r2SCAN gives Ag5In4(010) surface (P-1, #2) (9.1 Å thick) a density of states within about 0.2 eV of the Fermi energy of 0.351 states/eV per atom.

r2SCAN predicts that AgCuTl2Cl6 (I4/mmm, #139) has a density of states within about 0.2 eV of the Fermi energy of 0.188 states/eV per atom.

GAM gives CaMg6Zn6(10-11) surface (P6/mmm, #191) (4.2 Å thick) a density of states within about 0.2 eV of the Fermi energy of 0.524 states/eV per atom.

PBEsol gives a (110) film of Zr2FeIn (about 9 Å thick (on the ordered crystal's own axes), with Al for the outermost In) a density of states within about 0.2 eV of the Fermi energy of 0.782 states/eV per atom.

r2SCAN+D3(BJ) predicts that a sheet of Ti2PSe2 (R-3m) (1 layer) has a density of states within about 0.2 eV of the Fermi energy of 0.385 states/eV per atom.

PBEsol gives a (001) film of MgRuO4 (about 8 Å thick ({101} on the underlying tetragonal axes), with Se for the outermost O) a density of states within about 0.2 eV of the Fermi energy of 0.552 states/eV per atom, a spin polarisation near the Fermi level of 31.35 % and a highest spin moment of any atom of 0.826 μB.

r2SCAN+SOC predicts that RhAu3Cu4(100) surface (C2/m, #12) (8.0 Å thick) (remark: doubtful) has a density of states within about 0.2 eV of the Fermi energy of 0.449 states/eV per atom.

PBEsol gives TiNiP(001) surface (Pnma, #62) (3.4 Å thick) a density of states within about 0.2 eV of the Fermi energy of 1.318 states/eV per atom.